Calculated properties

crystal, symmetry, case, method, remark, result
the reaction RhCl3* → RhCl2* + Cl* on Si-terminated MnP-type RhSi(011) (axes b < a < c) precovered with 12.6 Si per nm², -, 1.58 nm² cell, r2SCAN+rVV10//rev-vdW-DF2, "the same calculation in rev-vdW-DF2 missed its lab check on clean surfaces' barriers; the surface itself rearranges; the layer rearranges into a higher form than its reference, and a lower one may exist; it may split as it lands; the search may have missed a lower arrangement of the layer; only an estimate, as no saddle converged", barrier height from the adsorbed reactant to the transition state 0.40 eV
bixbyite indium sesquioxide, -, "Hg_{In}, at the In site with 6 O neighbors (average distance 2.19 Å), spin moment 1 μB in the 0 charge state and 0 μB in the -1 charge state", HSE06 + one-dimensional multiphonon theory, "the host also self-traps holes; from an extrapolated curve; other routes probably dominate; such values missed their lab check badly, and real capture can be far faster", "σp (direct multiphonon, 300 K, q = -1) 2.7e-16 cm²; σp (direct multiphonon, 150 K, q = -1) 1.8e-16 cm²; σp (direct multiphonon, 450 K, q = -1) 5.3e-16 cm²; hole capture coefficient Cp at 300 K by direct multiphonon capture, initial charge state -1 1.4e-09 cm³/s; local Arrhenius activation energy of the cross-section for capturing a hole at charge -1, near 300 K 0.04 eV"
single Au adatom on Cu(100) with both in-plane lattice constants reduced by 3%, -, -, RPBE, the same calculation in r2SCAN+rVV10 missed its lab check on metal adatoms, energy change on adsorbing an isolated atom on the surface (negative if bound) -2.697 eV
hafnium monocarbide, "Fm3̄m, No. 225", Au_{Hf}, r2SCAN meta-GGA, not checked against measurements, solution energy of Au relative to bulk Au and bulk Hf 7.41 eV
zinc-blende indium(III) phosphide, -, "As_{In}, charge +1, spin 1/2, about Td symmetry, nucleus: In with 4 P at 2.56 to 2.57 Å, 6.5 Å from the atom with the most spin, mean of 12 alike", r2SCAN on HSE06 geometries, the isotropic part lacks core polarization; in a test radical the isotropic part was over 25% off the all-electron value, ¹¹⁵In isotropic hyperfine constant 16.8 MHz; anisotropic ¹¹⁵In hyperfine interaction constant b (A∥ = a + 2b) 1.05 MHz
4H-carborundum, -, "Si_{C}-Si_{C} complex, 4H polytype, charge +1, spin 1/2, on the hexagonal site of C and the hexagonal site of C, about Cs symmetry, nucleus: Si with 4 C at 1.85 to 1.90 Å, 3.72 Å from the atom with the most spin, mean of 2 alike", PBEsol on HSE06 geometries, -, N↑ − N↓ in the atom's Voronoi cell 0.006 electrons
amorphous Ga-Zn oxide (Ga:Zn = 1:2), -, "Zn atom (bonded to 4 O; 2.85 Å from the defect) at interstitial H (charge +1; as a hydroxyl; nearest metals Zn at 2.4 Å, Zn at 2.4 Å, Zn at 2.4 Å, Ga at 2.6 Å and Zn at 2.8 Å)", HSE06 on r2SCAN geometries, such values missed their lab check; a learned potential made the glass; includes a lasting rearrangement of the glass, ⁶⁷Zn quadrupolar coupling constant C_Q 23.9 MHz
SiH₂I on the Si-terminated tetragonal WSi₂(112) surface at an initial Br coverage of 6.4 atoms/nm², -, A = 1.24 nm², r2SCAN+rVV10//rev-vdW-DF2, "the same calculation in rev-vdW-DF2 missed its lab check on clean surfaces; the surface itself rearranges; the layer rearranges into a higher form than its reference, and a lower one may exist; an adsorbed state may be short-lived; the layer has a lower arrangement that the search missed", change in adsorption energy relative to the clean surface (positive = weaker binding) 1.47 eV